DFT results

Q: What does HSE06 give for SrCaCo4Ga4 in P2/c, monoclinic (SL with (m, n) = (2, 2))?
A: The effective mass of electrons is 0.30 m0.

Q: What does r2SCAN give for CsSrSb in P4/nmm, tetragonal?
A: The m_h* (harmonic average over directions) is 1.099 m0.

Task: estimate the MACE-MPA-0 (machine-learned potential) result for Mn2Ir5Rh5 in Pmmm, orthorhombic (SL with (m, n) = (1, 1)).
Answer: G_Hill 159.2 GPa, modulus of elasticity (Hill average) 402.0 GPa, Poisson's ratio (Hill) 0.263, polycrystalline P-wave velocity 5.634 km/s, transverse wave speed c_T in a polycrystalline solid 3.197 km/s and Debye temperature (elastic) 438.2 K

Task: estimate the r2SCAN result for FeCo4Pd3 in I4/mmm.
Answer: total magnetic moment per atom 1.4 μ_B/atom

Task: estimate the r2SCAN result for Zn2Hg4TeSSe4 in Cm, monoclinic (SL with (m, n) = (2, 2)).
Answer: heat of formation -0.4 eV atom⁻¹

Q: What does vdW-DF3-opt2 give for In8BiSb in P-3m1, trigonal (SL with (m, n) = (1, 1)) (remark: doubtful: it includes the strain energy of another functional's geometry)?
A: The heat of formation is 0.0 eV atom⁻¹.

Q: What does PBEsol give for LiLaCu2P2 in P-3m1?
A: The mean atomic volume is 16 Å^3/atom.

Task: estimate the r2SCAN result for Ti2SeS in P-3m1, trigonal (SL with (m, n) = (4, 4)).
Answer: mean atomic volume 16 Å^3/atom

Task: estimate the r2SCAN result for Hf3Ti3Te4Se2 in R32, rhombohedral (SL with (m, n) = (1, 1)).
Answer: D_calc 8.858 g cm⁻³, mean nearest-neighbour (NN) spacing 2.753 Å, lattice parameter along the a axis 6.311 Å, c-axis lattice parameter 21.97 Å, average nearest-neighbor distance around Hf (CN = 6) 2.833 Å and average nearest-neighbor distance around Ti (CN = 6) 2.748 Å

Q: What does r2SCAN give for V2FeRu in P4/mmm, tetragonal (SL with (m, n) = (1, 1))?
A: The average DOS within approximately ±0.4 eV of the Fermi level is 0.867 states/eV per atom, the spin polarization near the Fermi level is 22.22 % and the largest local magnetic moment (spin contribution) is 2.269 μ_B.

Q: What does PBEsol give for ReB in I41/amd, tetragonal?
A: The average DOS within approximately ±0.4 eV of the Fermi level is 0.449 states/eV per atom.

Task: estimate the PBEsol result for Pb2HfZrO6 in Amm2, orthorhombic (SL with (m, n) = (2, 2)).
Answer: effective mass of electrons 0.34 m0